{"formula": "Mg3 Se2 Te1", "sg": "Cmc21", "xc": "r2SCAN+rVV10", "K0 [GPa]": 46}
{"formula": "Cr2 Mg1 Te4", "sg": "Fd-3m", "xc": "r2SCAN meta-GGA", "atomic volume [Å3/atom]": 28.1}
{"formula": "Hf1 N2 Zn1", "sg": "P3m1", "xc": "r2SCAN+rVV10", "shear modulus [GPa]": 93, "modulus of elasticity [GPa]": 243}
{"formula": "Gd3ScO6", "sg": "Cmc21", "xc": "r2SCAN+rVV10", "remark": "without LO-TO splitting", "highest phonon wavenumber at q = 0 (without LO–TO splitting) [cm⁻¹]": 645}
{"formula": "Ca2 O8 Pb3", "sg": "C2/m", "xc": "r2SCAN, over all directions", "CBM effective mass [m₀]": 0.38}
{"formula": "Mn1 S4 Zn3", "sg": "P3m1", "xc": "HSE06, on the structure from r2SCAN", "electronic dielectric constant": 5.12}
{"formula": "Na2 O4 Rh1 Zn1", "sg": "P2/m", "xc": "Boltzmann equation in r2SCAN", "r2SCAN BTE coherent share of κ_lat at 300 K [%]": 4.90, "mean fractional phonon linewidth ⟨Γ/ω⟩ at T = 300 K from r²SCAN [%]": 2.6}
{"formula": "Ge1 N1 V3", "sg": "Cmcm", "xc": "r2SCAN meta-GGA", "magnetization M [Bohr magnetons per atom]": 0.00}
{"formula": "O5 Ti4", "sg": "I4/m", "xc": "r2SCAN+DMFT at 600 K with no U on the anions, paramagnetic, from the conductivity under 0.5 eV", "DMFT plasma energy from the partial conductivity sum rule with a cutoff of 0.5 eV [eV]": 4.29}
{"formula": "Ge1 In2 Mg1 N4", "sg": "I-42m", "xc": "strained cells' levels (r2SCAN, without spin-orbit coupling)", "hole deformation potential Ξh [eV]": 1.6}
{"formula": "Pt2S3 (platinum sesquisulfide)", "sg": "R-3m", "xc": "r2SCAN+rVV10, from the Fermi surface", "direction-averaged plasma frequency [eV]": 2.74}
{"formula": "Ba2 Ge2 Mg1 O7", "sg": "P-421m", "xc": "the Bethe-Salpeter equation (on r2SCAN's bands)", "lowest singlet exciton binding energy from the Bethe–Salpeter equation [eV]": 0.755, "singlet–triplet exchange splitting of the lowest exciton [meV]": 262.7, "polarization-maximized oscillator strength of the lowest bright excitonic transition [per nm³]": 0.2, "total oscillator strength density of the lowest-lying bright exciton [per nm³]": 0.159, "energy spacing from the lowest singlet exciton (S1) to the first nondark one [meV]": 0.000, "energy of the first bright exciton relative to the lowest singlet [meV]": 0.000}